Simulation summary

Task: estimate the PBE0-D3(BJ)/SMD//B3LYP-D4 with 12 explicit outer waters result for the complexation equilibrium [Zn(H2O)6]²⁺(aq) + C6H5O7³⁻(aq) ⇌ [Zn(C6H5O7)(H2O)3]⁻(aq) + 3 H2O (ligand, in any protonation state: citrate) (remark: the same calculation in ωB97M-V/SMD missed its lab check; the method's mean absolute error on like measurements is 2.2 log units).
Answer: binding constant expressed as log10 K at 25 °C 13.9

Q: What does PBE0-D3(BJ)/SMD//B3LYP-D4 with 12 explicit outer waters give for the aqueous equilibrium [AgI(H2O)] + I⁻ ⇌ [AgI2(H2O)]⁻ (remark: the same calculation in ωB97M-V/SMD missed its lab check; the method's mean absolute error on like measurements is 2.2 log units)?
A: The binding constant expressed as log10 K at 25 °C is 5.5.

Task: estimate the ωB97M-V/SMD//B3LYP-D4 with no outer waters result for the aqueous equilibrium [In(H2O)6]³⁺ + C2H2N3⁻ ⇌ [In(C2H3N3)(OH)(H2O)4]²⁺ + H2O (ligand, in any protonation state: 1,2,3-triazole) (remark: this method missed its lab check; the method's mean absolute error on like measurements is 8.1 log units).
Answer: binding constant expressed as log10 K at 25 °C 15.5 and ΔG°_rxn(25 °C) -88.5 kJ mol⁻¹

Task: estimate the LC-ωPBE-D3(BJ)/SMD//B3LYP-D4 with no outer waters result for the complex-formation step [Au(H2O)2]⁺ + NO3⁻ → [Au(NO3)(H2O)] + H2O in aqueous medium (ligand, in any protonation state: nitrate) (remark: the same calculation in ωB97M-V/SMD missed its lab check; the method's mean absolute error on like measurements is 8.8 log units).
Answer: binding constant expressed as log10 K at 25 °C 2.8